Simulation summary

According to r2SCAN meta-GGA, FrKTiCl6 (F-43m) has a ΔEf of -2.1 eV/atom. At the HSE06 hybrid DFT level, Nb₂PtSi₂ (Immm) shows a volume per atom of 15 A^3/atom. According to HSE06 hybrid DFT, MgLaPd₂Al (I4̄m2) has a volume per atom of 21 A^3/atom. According to r²SCAN+D3(BJ), CaB₂ZrS₃O₃ (P1) has a hole effective mass mh* harmonically averaged over directions of 1.258 m_e. At the SG4 level, Ga2Al3N5 (R3m) shows a me* of 0.24 m_e. According to r2SCAN meta-GGA, ordered Ge₀.₅Si₁.₅C₃ (Cm) has an a-axis lattice constant of 16.78 angstrom, a unit-cell parameter b of 2.825 angstrom, a c-axis lattice parameter of 4.250 angstrom, a volumetric mass density of 3.892 g/cm^3, an average distance from each atom to its closest neighbor of 1.716 angstrom and a lattice parameter β (conventional cell) of 104.1 deg. According to r²SCAN+SOC, 9R-BaRuO₃ (+5.4% shear strain between [1-100] and [11-20]) has a density of states within about 0.4 eV of the Fermi energy of 0.577 states/eV per atom. According to r2SCAN meta-GGA, wolframite-type ScTaO4 (P2/c) (+0.75% biaxial strain in the (010) plane) has a frequency of the lowest Γ-point optical mode (negative values denote imaginary frequencies) of 114.1 cm⁻¹.